DFT results

Li4HF3 (space group Pm-3m), -0.75% uniaxial strain along [111] | PBEsol | CBM effective mass: 1.25 m₀
orthorhombic NO$_2$YZr (space group I2$_1$2$_1$2$_1$, #24), external pressure of 12 GPa | HSE06 | CBM effective mass: 0.54 m₀
α-OPb (space group P4/nmm, #129), [100], [001] shear strain component = +6.75% | r2SCAN+rVV10 | CBM effective mass: 0.34 m₀
trigonal Cd$_3$Mg$_3$SSe$_5$ (space group P3m1, #156) | mTASK | CBM effective mass: 0.25 m₀
zinc-blende CdS, uniaxially strained by +3% along [110] | mTASK | CBM effective mass: 0.22 m₀; vs measured: unstrained CdS (wurtzite, P63mc): electron mass = 0.21 m_e (300 K)
Ba2SeH2 (space group I4/mmm), -0.8% uniaxial strain along [100] | PBEsol | CBM effective mass: 0.45 m₀
perovskite-type O$_3$RbTa, using the KTaO$_3$ cell parameters | vdW-DF3-opt1 | CBM effective mass: 0.39 m₀
tetragonal CdO$_4$Sn$_3$ (space group I4mm, #107) | r2SCAN+D3(BJ) | CBM effective mass: 0.69 m₀
rhombohedral BeSe$_7$Zn$_6$ (space group R3m, #160) | r²SCAN | CBM effective mass: 0.14 m₀
orthorhombic O$_3$SnSr (space group Imma, #74) | GLLB-SC | CBM effective mass: 0.34 m₀
monoclinic CsHP (space group C2/m, #12) | r²SCAN | CBM effective mass: 0.75 m₀
Cl (space group Cmce) | GLLB-SC | CBM effective mass: 2.80 m₀
monoclinic Ga$_2$N$_5$Sc$_3$ (space group C2/m, #12) | PBEsol | CBM effective mass: 0.47 m₀
monoclinic O$_5$SeSn (space group C2/c, #15) | LAK | CBM effective mass: 0.42 m₀
chalcopyrite MgN$_2$Si, under biaxial strain of +2.4% in the (001) plane, other dimensions fixed | LAK | CBM effective mass: 0.44 m₀
tetragonal MgO$_6$Ta$_2$ (space group P4$_2$/mnm, #136), under biaxial strain of -4.5% in the (001) plane, other dimensions fixed | PBEsol (remark: doubtful) | CBM effective mass: 1.02 m₀